Simulation summary

r²SCAN run on a-InGaZnO4 (low density, 5.53 g/cc), Zn atom (neighbours O at 1.86, 1.90, 2.17 and 2.21 Å; nearest metal Zn at 2.75 Å; 2.64 Å from the defect) at an O vacancy holding one H (charge 0; as H on metal; the missing O was bonded to 1 In, 2 Ga and 1 Zn; nearest metals Ga at 1.8 Å, In at 2.5 Å, Ga at 2.6 Å, Zn at 2.6 Å and Zn at 3.3 Å) (remark: not checked against measurements; a learned potential made the glass; it may ionize in a larger cell; the isotropic part lacks core polarization; this form is never the stable one in HSE06) finished: isotropic ⁶⁷Zn hyperfine coupling constant = 7.6 MHz, zinc-67 principal hyperfine parameter A of smallest magnitude = -1.6 MHz, intermediate-magnitude principal value of the ⁶⁷Zn hyperfine tensor = 7.2 MHz, principal ⁶⁷Zn HFCC (largest in magnitude) = 17.1 MHz
r²SCAN run on amorphous Ga-Zn oxide (Ga:Zn = 1:5), Zn atom (neighbours O at 1.94, 1.97, 1.99 and 2.16 Å; H at 1.77 Å; nearest metal Zn at 2.69 Å; 1.77 Å from the defect) at interstitial H (charge 0; as H on metal; nearest metals Zn at 1.8 Å, Zn at 1.8 Å, Zn at 2.6 Å, Zn at 2.7 Å and Zn at 3.1 Å) (remark: a learned potential made the glass; the structure isn't a minimum in HSE06; the isotropic part lacks core polarization; this form is never the stable one in HSE06) finished: isotropic ⁶⁷Zn hyperfine coupling constant = -51.8 MHz, zinc-67 principal hyperfine parameter A of smallest magnitude = -36.1 MHz, intermediate-magnitude principal value of the ⁶⁷Zn hyperfine tensor = -55.4 MHz, principal ⁶⁷Zn HFCC (largest in magnitude) = -63.7 MHz
r²SCAN run on Ga-Zn-O in the amorphous phase (Ga:Zn at. ratio 1:2), Zn atom (neighbours O at 1.96, 1.97, 1.98 and 1.99 Å; nearest metal Ga at 3.14 Å; 5.21 Å from the defect) at interstitial H (charge 0; as a hydroxyl; nearest metals Ga at 2.4 Å, Zn at 2.5 Å, Ga at 2.6 Å, Zn at 2.7 Å and Zn at 2.8 Å) (remark: not checked against measurements; a learned potential made the glass; the isotropic part lacks core polarization; this form is never the stable one in HSE06) finished: isotropic ⁶⁷Zn hyperfine coupling constant = 17.9 MHz, zinc-67 principal hyperfine parameter A of smallest magnitude = 16.6 MHz, intermediate-magnitude principal value of the ⁶⁷Zn hyperfine tensor = 17.3 MHz, principal ⁶⁷Zn HFCC (largest in magnitude) = 19.9 MHz
r²SCAN run on Ga-Zn-O in the amorphous phase (Ga:Zn at. ratio 1:1), Zn atom (neighbours O at 1.96, 1.97, 1.98 and 2.01 Å; nearest metal Zn at 2.75 Å; 4.77 Å from the defect) at an O vacancy (charge +1; the missing O was bonded to 2 Ga and 2 Zn; nearest metals Ga at 1.8 Å, Ga at 1.8 Å, Zn at 2.3 Å, Zn at 2.4 Å and Zn at 3.5 Å) (remark: not checked against measurements; a learned potential made the glass; the isotropic part lacks core polarization; this form is never the stable one in HSE06) finished: isotropic ⁶⁷Zn hyperfine coupling constant = 12.2 MHz, zinc-67 principal hyperfine parameter A of smallest magnitude = 11.5 MHz, intermediate-magnitude principal value of the ⁶⁷Zn hyperfine tensor = 11.8 MHz, principal ⁶⁷Zn HFCC (largest in magnitude) = 13.3 MHz
r²SCAN run on amorphous In-Ga-Zn oxide (In:Ga:Zn = 1:1:2), Zn atom (neighbours O at 1.82, 1.91 and 2.13 Å; nearest metal Ga at 2.73 Å; 1.85 Å from the defect) at an O vacancy (charge +1; the missing O was bonded to 1 In and 3 Zn; nearest metals Zn at 1.9 Å, In at 1.9 Å, Zn at 2.3 Å, Zn at 2.5 Å and Zn at 3.5 Å) (remark: not checked against measurements; a learned potential made the glass; the isotropic part lacks core polarization; this form is never the stable one in HSE06) finished: isotropic ⁶⁷Zn hyperfine coupling constant = 66.6 MHz, zinc-67 principal hyperfine parameter A of smallest magnitude = 53.9 MHz, intermediate-magnitude principal value of the ⁶⁷Zn hyperfine tensor = 62.9 MHz, principal ⁶⁷Zn HFCC (largest in magnitude) = 83.1 MHz
r²SCAN run on amorphous oxide with a metal composition of In:Ga:Zn = 1:3:6, Zn atom (neighbours O at 1.94, 2.04, 2.06 and 2.16 Å; nearest metal Ga at 3.02 Å; 4.23 Å from the defect) at an O vacancy (charge +1; the missing O was bonded to 1 Ga and 2 Zn; nearest metals Ga at 1.6 Å, Zn at 1.7 Å, Zn at 2.6 Å, Ga at 3.0 Å and Zn at 3.7 Å) (remark: not checked against measurements; a learned potential made the glass; the isotropic part lacks core polarization; this form is never the stable one in HSE06) finished: isotropic ⁶⁷Zn hyperfine coupling constant = 2.4 MHz, zinc-67 principal hyperfine parameter A of smallest magnitude = 1.8 MHz, intermediate-magnitude principal value of the ⁶⁷Zn hyperfine tensor = 2.6 MHz, principal ⁶⁷Zn HFCC (largest in magnitude) = 3.0 MHz
r²SCAN run on In-Zn-O in the amorphous phase (In:Zn at. ratio 1:3), Zn atom (neighbours O at 1.88, 1.95 and 2.03 Å; nearest metal Zn at 2.69 Å; 1.72 Å from the defect) with the most spin in its sphere at an O vacancy (charge +1; the missing O was bonded to 4 Zn; nearest metals Zn at 1.7 Å, Zn at 2.0 Å, Zn at 2.4 Å, Zn at 2.5 Å and Zn at 3.4 Å) (remark: not checked against measurements; a learned potential made the glass; the isotropic part lacks core polarization; this form is never the stable one in HSE06) finished: isotropic ⁶⁷Zn hyperfine coupling constant = 228 MHz, zinc-67 principal hyperfine parameter A of smallest magnitude = 216 MHz, intermediate-magnitude principal value of the ⁶⁷Zn hyperfine tensor = 220 MHz, principal ⁶⁷Zn HFCC (largest in magnitude) = 248 MHz